crystal  space group  theory  result
monoclinic La5Ga4  C2/m, monoclinic  DFT-r2SCAN  interband ε2 (0.5 eV) 71; interband ε2 (0.75 eV) 53; interband ε2 (1 eV) 39; interband ε2 (1.25 eV) 29; interband ε2 (1.5 eV) 25; interband ε2 (2 eV) 22
cubic MgCrZn4  F-43m, cubic  DFT-r2SCAN  interband ε2 (3 eV) 17; interband ε2 (5 eV) 6.6
trigonal MoAl5  P321, trigonal  DFT-r2SCAN  interband ε2 (0.5 eV) 26; interband ε2 (0.75 eV) 16; interband ε2 (1 eV) 19; interband ε2 (1.25 eV) 26; interband ε2 (1.5 eV) 33; interband ε2 (2 eV) 28
Pd4CuSn  C2/m  DFT-r2SCAN  interband ε2 (0.5 eV) 48; interband ε2 (0.75 eV) 30; interband ε2 (1 eV) 25; interband ε2 (1.25 eV) 22; interband ε2 (1.5 eV) 19; interband ε2 (2 eV) 14
hexagonal AcCd5  P6/mmm, hexagonal  DFT-r2SCAN  interband ε2 (3 eV) 11; interband ε2 (5 eV) 2.8
monoclinic La3CoIn  C2/m, monoclinic  DFT-r2SCAN  interband ε2 (3 eV) 12; interband ε2 (5 eV) 5.2
trigonal YbMg2Sb2  P-3m1, trigonal  r2SCAN+rVV10  interband ε2 (3 eV) 13; interband ε2 (5 eV) 12
Pt4Cu3Al2  P-3m1  DFT-r2SCAN  interband ε2 (0.5 eV) 30; interband ε2 (0.75 eV) 46; interband ε2 (1 eV) 35; interband ε2 (1.25 eV) 33; interband ε2 (1.5 eV) 26; interband ε2 (2 eV) 14
orthorhombic ErAl  Pbcm, orthorhombic  DFT-r2SCAN  interband ε2 (3 eV) 12; interband ε2 (5 eV) 7.9
perovskite-type SmRh3B  -  DFT-r2SCAN  interband ε2 (3 eV) 15; interband ε2 (5 eV) 9.7
Sr3Rh4Sb4  I-43m  DFT-r2SCAN  interband ε2 (0.5 eV) 36; interband ε2 (0.75 eV) 38; interband ε2 (1 eV) 28; interband ε2 (1.25 eV) 25; interband ε2 (1.5 eV) 20; interband ε2 (2 eV) 13
MgAg  Pnma  DFT-r2SCAN  interband ε2 (0.5 eV) 59; interband ε2 (0.75 eV) 87; interband ε2 (1 eV) 42; interband ε2 (1.25 eV) 20; interband ε2 (1.5 eV) 12; interband ε2 (2 eV) 6.8
tetragonal Pd4Zn2InSn  P4/mmm, tetragonal  DFT-r2SCAN  interband ε2 (3 eV) 7.8; interband ε2 (5 eV) 7.4
trigonal BaAu2Ga2Sn  P-3m1, trigonal  DFT-r2SCAN  interband ε2 (0.5 eV) 59; interband ε2 (0.75 eV) 66; interband ε2 (1 eV) 45; interband ε2 (1.25 eV) 36; interband ε2 (1.5 eV) 25; interband ε2 (2 eV) 14
rhombohedral CaRh4Ga2Si  R-3m, rhombohedral  DFT-r2SCAN  interband ε2 (0.5 eV) 19; interband ε2 (0.75 eV) 37; interband ε2 (1 eV) 31; interband ε2 (1.25 eV) 29; interband ε2 (1.5 eV) 22; interband ε2 (2 eV) 18
AgAu4Zn2Al  R-3m  DFT-r2SCAN  interband ε2 (3 eV) 6.1; interband ε2 (5 eV) 3.6